Calculated properties

formula	case	method	remark	result
extra O atom at an interstitial site near the amorphous Al₂O₃/amorphous InGa₃Zn₂O₈ interface	1.2 Å into the amorphous Al2O3 from interface 2, bonded to 1 Ga + 1 O + 1 Zn at charge +2, bonded to 2 Al + 1 Zn at charge -2	HSE06 hybrid DFT	one site in one model; the glass itself may hold the carrier; its depth differs with its charge; this method missed its lab check	E(+2/+1) − E_V, with E_V of amorphous InGa₃Zn₂O₈ 0.49 eV; energy from the +2/+1 transition level up to the amorphous InGa₃Zn₂O₈ CBM 2.37 eV; E(+2/+1) − E_V, with E_V of amorphous Al₂O₃ 0.13 eV; energy from the +2/+1 transition level up to the amorphous Al₂O₃ CBM 5.30 eV
V_O + H near the interface of a-HfO₂ on a-InGa₃Zn₂O₈	1.4 Å from interface 1 on the amorphous InGa₃Zn₂O₈ side	HISS	one site in one model; one charge is only metastable; the glass itself may hold the carrier; the passivant doesn't stay bonded at the defect; includes a wider rearrangement of the stack; its depth differs with its charge; the same calculation in HSE06 missed its lab check	E(+3/+2) − E_V, with E_V of amorphous InGa₃Zn₂O₈ 4.72 eV